DFT results

We ran DFT (PBEsol) on KLaTiO4 (P4/nmm) and found that its formation energy is -3.07 eV per atom.
When unstrained BaTiO3 (perovskite) is measured, the band gap is 3.4 eV (thermal gap (electron-hole ionisation enthalpy), extrapolated to 0 K). When rhombohedral barium titanate (biaxial ε∥ = +1.5%, (0001) plane) is calculated with PW91, the calculated E_gap is 2.57 eV.